rev-vdW-DF2//r2SCAN+rVV10 run on H2S on Si(111) terminated by one H atom per surface Si atom, associative (non-dissociative) adsorption at 0.87 nm⁻² (remark: not checked against measurements) finished: binding energy to the surface (negative if bound) = -0.13 eV
r2SCAN + T-matrix and Boltzmann transport run on ZnInGaO4 (IGZO) (R3m), gallium-site antimony (Sb_Ga), modeled as ordered, q = +2 defects at 1E20/cm³, no phonon scattering by electrons or holes (remark: this method missed its lab check on dopants that give free carriers; the defect's scattering is probably a little low; the real, disordered material conducts heat much less well) finished: mean defect-induced phonon scattering rate at 0.5 THz = 0.012 ns⁻¹, mean defect-induced phonon scattering rate at 1 THz = 0.20 ns⁻¹, mean defect-induced phonon scattering rate at 1.5 THz = 1.1 ns⁻¹, mean defect-induced phonon scattering rate at 2 THz = 4.0 ns⁻¹, mean defect-induced phonon scattering rate at 3 THz = 39 ns⁻¹, mean defect-induced phonon scattering rate at 4 THz = 53 ns⁻¹
scalar-relativistic PBE0 run on single gas-phase pair of neutral Be and Pd atoms, lowest-lying state found, central collision (b = 0), energy in the centre-of-mass frame (remark: not checked against measurements) finished: classical turning point at 1000 eV = 0.3578 angstrom, classical turning point at 3000 eV = 0.2207 angstrom
ωB97M-V/SMD//B3LYP-D4 run on H3PO4-assisted hydrolysis of the Si–O bond in Si(CH3)3-OSiH3 (a low-k organosilicate cluster model) in aqueous solution, microsolvated by 3 additional H2O, c(etchant) = 1 mol/L, direct path without an adduct (remark: this method missed its lab check) finished: Gibbs energy of activation at 25 °C taken as the largest increase from the reactants or any preceding minimum = 99.6 kJ/mol, lg(k/s⁻¹) per bond from Eyring theory at 25 °C and c(etchant) = 1 mol/L = -4.7, decimal logarithm of the second-order Eyring rate coefficient per bond in dm³ mol⁻¹ s⁻¹ at 25 °C and infinite dilution = -4.7
r2SCAN+rVV10 run on bare W(110), (cyclopentadienyl)tris(dimethylamido)zirconium adsorbed, 1.13 nm² cell (remark: crowded by its periodic images; the adsorbed molecule has a nearly broken bond) finished: closest C···W contact, C of the molecule to W of the surface = 2.13 angstrom, closest Zr···W contact, Zr of the molecule to W of the surface = 2.98 angstrom, closest N···W contact, N of the molecule to W of the surface = 2.30 angstrom, relative lengthening of the molecule's most elongated Zr-C bond upon adsorption = 87 %, net Bader charge on the adsorbed molecule = -1.33 e
ωB97M-V/C-PCM//B3LYP-D4 run on the aqueous cleavage of the In-As bond of InCl2(H2O)-AsH2 (a cluster model of InAs) by water, 3 further explicit waters, in pure water, hydrolysis (remark: this method missed its lab check; the change with temperature is unreliable; the metal has fewer neighbors than in many solids, so may react far more easily than its film; the metal may hold too few waters; ωB97M-V's barriers on metals are below measured ones) finished: base-10 logarithm of the per-bond Eyring rate (s⁻¹) in neat water at 80 °C = -3.3, base-10 logarithm of the per-bond Eyring rate (s⁻¹) in neat water at 160 °C = -2.0
binary-encounter-Bethe (BEB) theory on Hartree-Fock orbitals with an ωB97M-V threshold run on gaseous Si(OH)(OEt)3, name: triethoxy(hydroxy)silane (remark: not checked against measurements) finished: total electron-impact ionization cross section at 100 eV = 23.6 Å², total electron-impact ionization cross section at 200 eV = 19.5 Å², total electron-impact ionization cross section at 500 eV = 11.8 Å², total electron-impact ionization cross section at 1000 eV = 7.23 Å²
HSE06 (relaxed in HSE06) + transition-state theory with r2SCAN prefactors run on oxygen vacancy in amorphous In–Ga–O (In:Ga = 1:5), mean across samples (remark: a learned potential made the glass; not checked against measurements) finished: defect diffusivity at 100 °C in charge state +2, as log10(D in cm²/s) = -22.4, defect diffusivity at 200 °C in charge state +2, as log10(D in cm²/s) = -18.0, defect diffusivity at 300 °C in charge state +2, as log10(D in cm²/s) = -15.1, defect diffusivity at 400 °C in charge state +2, as log10(D in cm²/s) = -13.1
LDA on PBEsol geometries run on Ru80B20 as a non-crystalline solid, structure obtained by quenching the liquid (remark: a learned potential made the glass) finished: D(E_F) = 0.87 states/(eV atom)
r2SCAN+rVV10 run on polar orthorhombic (space group No. 29) HfO2 with Ca on 3.12% of cation sites, compensating V_O on 1.56% and uncompensated V_O on 1.56% of O sites, σ = 0, one Hf31CaO62 SQS supercell, coherent polarization reversal with polar/spacer layer exchange (remark: not checked against measurements) finished: barrier height for polarization switching = 71.8 meV per formula unit, energy difference between the reversed and initial states at fixed dopant positions = 22.5 meV per formula unit, ferroelectric polarization P_s along c, half of the total reversal 2P_s = 51.1 μC/cm²
DFT (r2SCAN) run on c-diindium trioxide, pair made of an oxygen self-interstitial and indium-site gallium (O_i–Ga_In), charge +2, C1 symmetry, local vibrational mode: the 2nd highest of 2, an asymmetric O-O-O stretch (remark: its lab check passed, but had no case like this) finished: wave number within the harmonic approximation = 681 1/cm, harmonic frequency ω with the defect oxygen atom labeled as ¹⁸O instead of ¹⁶O = 666 1/cm
ωB97X-V run on post-reaction complex of the ligand exchange MoF5 + AlCl3 → MoClF4 + AlCl2F in the gas phase, in the doublet electronic state finished: Mo–F separation for the bond that undergoes scission in the reaction = 2.14 angstrom, Mayer bond order of the Mo–F bond broken in the reaction = 0.33, Al–Cl separation for the bond that undergoes scission in the reaction = 4.82 angstrom, Mayer bond order of the Al–Cl bond broken in the reaction = 0.00, Mo–Cl distance (bond formed in the reaction) = 2.21 angstrom, Mayer bond order (MBO) of the Mo–Cl bond created during the reaction = 1.24
r2SCAN-D4//ωB97X-D3(BJ) run on gaseous RuMeCl2, name: dichloro(methyl)ruthenium (remark: not checked against measurements; a ground state's spin is unsure) finished: adiabatic ionisation energy = 8.85 eV
LAK on r2SCAN geometries run on a-InZnO (In:Zn = 1:5), In atom (neighbours O at 2.07, 2.08, 2.12, 2.20 and 2.21 Å; nearest metal Zn at 2.89 Å; 4.27 Å from the defect) at interstitial H (charge 0; as H on metal; nearest metals Zn at 1.7 Å, Zn at 1.7 Å, In at 2.8 Å, Zn at 3.0 Å and In at 3.0 Å) (remark: a learned potential made the glass; the structure isn't a minimum in HSE06; this form is never the stable one in HSE06) finished: s contribution to the local spin moment in the PAW sphere = -0.001 electrons, n_p↑ − n_p↓ within the atomic PAW sphere = 0.000 electrons, local d spin magnetization in the PAW sphere = 0.001 electrons
RPBE on r2SCAN geometries run on TiB2 (titanium diboride) (P6/mmm), titanium-site silicon (Si_Ti) (remark: not checked against measurements; may not be converged with the cell's size) finished: defect formation energy of dissolved Si, chemical potentials fixed by bulk Si and bulk Ti = 5.88 eV
r2SCAN on r2SCAN+rVV10 geometries run on freestanding Hf0.5Zr0.5O2 membrane with (011) faces and 8 cation layers, derived from the polar oIII polymorph (Pca2_1), c as the polar axis, Hf layers alternating with Zr layers, each surface carrying 4 adsorbed H2O per 37 Å² (remark: not checked against measurements; includes the effect of the field from its faces' net charge) finished: slab energy in excess of the bulk crystal and free H2O at 0 K, divided by the total area of both surfaces = -0.328 J m⁻², relative energy ΔE taking the bulk m-phase (P21/c) and isolated H2O at 0 K as zero = -41.3 meV per cation
DFT (r2SCAN) run on non-crystalline In–Ga–Zn oxide with [In]:[Ga]:[Zn] = 5:1:3, Zn atom (bonded to 4 O; 3.93 Å from the defect) at interstitial H (charge -1; as H on metal; nearest metals Zn at 1.7 Å, In at 1.7 Å, Zn at 2.5 Å, In at 3.1 Å and In at 3.3 Å) (remark: such values missed their lab check; a learned potential made the glass; usually not the lowest form at this charge) finished: electric quadrupole interaction constant C_Q(⁶⁷Zn) = -24.1 MHz, η_Q = 0.78
DFT (r2SCAN) run on TiP2 (titanium diphosphide) (Pnma), crystal structure from r2SCAN, cell edges b, a, c in order of increasing length finished: ballistic-limit conductance per cross-sectional area, current crossing the (111) plane = 0.211 ×10¹⁵ S/m²
PBE0-D3(BJ) run on gas-phase reaction MgCp(NCO) → MgCp + NCO finished: interatomic distance from magnesium to the nitrogen atom of the leaving ligand in the reactant = 1.881 angstrom, total WMBO to the leaving ligand = 0.32, relaxed force constant of the breaking bond = 264 N/m, sum of Bader atomic charges over the leaving ligand in the reactant = -0.89 e, unrelaxed electronic dissociation energy = 473 kJ/mol
RPBE run on GaN (gallium mononitride) (P6_3mc), B4 structure, tensile axis ∥ [10-11], uniaxial stress state (remark: not checked against measurements) finished: critical engineering strain ε_c at peak tensile stress = 16.4 %
hybrid DFT (HSE06) run on N vacancy with added F near the interface of SiO2 on the polar faces of GaN, distance from interface 1 1.3 Å, within GaN, (0001) Ga-face in contact with SiO2 (remark: one site in one model; the defect moves or rebonds away from this site; includes a wider rearrangement of the stack; not checked against measurements) finished: binding energy (positive if bound) relative to interstitial F 4.9 Å into the GaN (Fermi level at the CBM of GaN) = 2.48 eV
hybrid DFT (HSE06) run on interstitial H near the interface of HfO2/SiO2 on Si(110), 5.2 Å into the amorphous HfO2 from interface 3, the second interface of SiO2 with HfO2, bonded to 1 O at charge +1, bonded to 2 Hf at charge -1 (remark: one site in one model; its depth differs with its charge; this method missed its lab check; includes rebonding) finished: mass-weighted structural difference between the equilibrium geometries in charge states +1 and -1 = 27.5 amu^½ Å
DFT (r2SCAN) run on In3MgSr (I-4m2), structure optimized with r2SCAN finished: average Fermi velocity = 9.42 ×10⁵ m/s
r2SCAN+rVV10 run on tetragonal (P42/nmc) Hf0.5Zr0.5O2 doped with 6.25 at.% Ge (cation basis), -3% biaxial strain relative to the polar phase's (111) plane, lowest-energy orientation for this phase, one Hf15Zr15Ge2O64 SQS cell (remark: the tetragonal cell is distorted, and is tetragonal only on average) finished: mean Born charge of germanium = 3.96 e, mean Born charge of hafnium = 5.24 e, mean Born charge of zirconium = 5.28 e, mean Born charge of oxygen = -2.59 e